Hf4AlC2Se (space group P-6m2) (+1.5% biaxial strain in the (0001) plane) was studied in r2SCAN, where its density of states within about 0.2 eV of the Fermi level equals 0.184 states/eV per atom, its energy relative to the unstrained cell equals 7.541 meV/atom and its mean in-plane stress, positive in tension equals 4.870 GPa.
Al4Ni2CoNb (space group P4/mmm, no. 123) was studied in LAK, where its density of states within about 0.2 eV of the Fermi level equals 0.524 states/eV per atom, its spin polarisation near the Fermi level equals -19.20 % and its largest spin moment on one atom equals 1.720 μB.
Within SevenNet-l3i5 (machine-learned potential), Zr5TaRu8Ga2 (space group P2/m) (+2.4% biaxial strain in the (100) plane) is found to have an energy relative to the unstrained cell of 11.56 meV/atom and a mean in-plane stress, positive in tension of 4.955 GPa.
Within MACE-MPA-0 (machine-learned potential), Cu2CdGeS2Se2 (space group C2) (remark: without LO-TO splitting) is found to have a highest zone-center phonon of 309 cm-1.
Al3Sc2SiGe (space group P-1, no. 2) (+4.5% (001) biaxial strain, out-of-plane dimension fixed) was studied in HSE06, where its density of states within about 0.4 eV of the Fermi level equals 0.273 states/eV per atom.
Within MACE-MPA-0 (machine-learned potential), Mn2CoNi9 (space group P4/mmm) is found to have a shear modulus (Hill average) of 101.5 GPa, a Young's modulus (Hill average) of 259.9 GPa, an elastic constant C11 of 289.5 GPa, an elastic constant C12 of 151.9 GPa, an elastic constant C13 of 148.8 GPa and an elastic constant C33 of 291.7 GPa.
Within HSE12, Ni8Co4Fe (space group C2/m, no. 12) (P = 2 GPa) is found to have a calculated band gap of 0.0 eV.
Within MS-B86bl, Mo2Sr2CP2 (space group C2/m, no. 12) is found to have a density of states within about 0.2 eV of the Fermi level of 0.649 states/eV per atom.
Al4BAs4Sb (space group R3m) was studied in PET-MAD-S 1.6 (machine-learned potential), where its formation energy equals -0.3 eV/atom.
Ge3Si4C3 (space group Cm, no. 8) was studied in GFN1-xTB (tight binding), where its volume equals 16 Å³/atom.
Within r2SCAN, Ba4ZrTaRu2O12 (space group R-3m) (+1% biaxial strain in the (0001) plane, other dimensions held) is found to have a mean distance to the nearest neighbour of 2.186 Å, a shortest distance from Ta to its first shell of neighbours of 2.014 Å and a longest distance from Ta to its first shell of neighbours of 2.014 Å.
TiZr4InN4 (space group Cm, no. 8) was studied in BEEF-vdW (remark: doubtful: it includes the strain energy of another functional's geometry), where its formation energy equals -0.8 eV/atom.
Within r2SCAN, Al7As4Sb3 (space group R3, no. 146) (uniaxial [0001] strain of +2.4%, laterally clamped) is found to have a calculated smallest direct gap of 1.895 eV.
AuSn2Sb3 (space group Cm) (Cm order) was studied in r2SCAN, where its formation energy equals 0.0 eV/atom.
LaAlTeSe (space group Pm) (-2.25% uniaxial strain along [010]) was studied in HSE06, where its calculated band gap equals 0.6 eV.
Ni2Co2GeSi (space group P4/mmm, no. 123) was studied in r2SCAN, where its calculated band gap equals 0.0 eV.
Sr2CN2H2 (space group P-3m1, no. 164) was studied in PET-MAD-S 1.6 (machine-learned potential), where its volume equals 17 Å³/atom.
Cu2AgScF8 (space group I-4, no. 82) ((001) in-plane biaxial strain of +1.2%) was studied in HSE06, where its volume equals 13 Å³/atom.
C2H9N4O4As (space group Cc) (at 1 GPa) was studied in rVV10, where its lowest optical phonon at the zone centre (negative if imaginary) equals 39.36 cm⁻¹.
Within PBEsol, V2Cr3Ru (space group R-3m) is found to have a density of states within about 0.2 eV of the Fermi level of 1.592 states/eV per atom, a spin polarisation near the Fermi level of 4.54 % and a largest spin moment on one atom of 0.169 μB.
GaAgOS (space group P2_1/c, no. 14) was studied in M06-HF, where its calculated band gap equals 7.3 eV.
YbKBr3 (space group Pm-3m, no. 221) was studied in ωB97X (remark: 4f levels left out), where its calculated band gap equals 9.3 eV.
Within rVV10, BiSb5Te9 (space group P3m1, no. 156) is found to have a volume of 34 Å³/atom.
Within SevenNet-l3i5 (machine-learned potential), Sn2Mn3Se2 (space group R-3m, no. 166) is found to have a formation energy of -0.3 eV/atom.